DFT results

With HISS, we obtain for CoIn in Pm3̄m a net magnetic moment μ of 1.0 μB per atom. With DFT-HSE06, we obtain for Ta₂Ti₃C₂N₃ in P3m1 (on the lattice of Ta2Mo3C2N3) a net magnetic moment μ of 0.2 μB per atom. Calculations on CaMo₂O₄ in I4₁/amd (+3.6% uniaxial strain along [100]) with PBEsol+U+SOC yield a net magnetic moment μ of 0.0 μB per atom. With DFT (LDA), we obtain for rhombohedral LaNiO₃ a net magnetic moment μ of 0.0 μB per atom. Calculations on FeCuN in P4/nmm (at 12 GPa) with DFT (LDA) yield a net magnetic moment μ of 0.6 μB per atom. With DFT-HSE06, we obtain for L12 Mn₃Ge in Pm3̄m (+1% biaxial strain in the (001) plane) a net magnetic moment μ of 3.2 μB per atom. In the lab, unstrained Mn3Ge (D0_22, I4/mmm) shows a saturation moment per atom of 0.23 μB (298 K, composition Mn3.4Ge). With DFT-HSE06, we obtain for NiGaO3 in P63/mmc (-1% biaxial strain in the (11-20) plane) a net magnetic moment μ of 0.2 μB per atom. With DFT-r2SCAN, we obtain for Ni₃Co₄Ge₂ in P3̄m1 a net magnetic moment μ of 0.8 μB per atom.